When BiSb3S8 in Cm is calculated with MACE-MPA-0 (machine-learned potential) (remark: doubtful: it includes the strain energy of another functional's geometry), the ΔH_f is -0.19 eV per atom.
We ran r2SCAN+D3(BJ)+SOC on MgCdTeSe in Cc and found that its ΔH_f is -0.92 eV per atom.
We ran MACE-MPA-0 (machine-learned potential) on CuNiZn2Ge in P2/m and found that its ΔH_f is -0.11 eV per atom.
We ran HSE06 hybrid DFT on CdZnSn2Sb4 in Ama2 (remark: doubtful: it includes the strain energy of another functional's geometry) and found that its ΔH_f is -0.07 eV per atom.
We ran MACE-MPA-0 (machine-learned potential) on Nb3WCN3 in P3m1 and found that its ΔH_f is -0.70 eV per atom.
We ran r2SCAN meta-GGA on thallium hexafluorogermanate in Fm-3m and found that its ΔH_f is -2.46 eV per atom.
When BeZnTe2 in I-42d is calculated with HSE06 hybrid DFT, the ΔH_f is -0.55 eV per atom.
When CaAsP2 in P-1 is calculated with r2SCAN+D3(BJ) (remark: doubtful: it includes the strain energy of another functional's geometry), the ΔH_f is -0.70 eV per atom.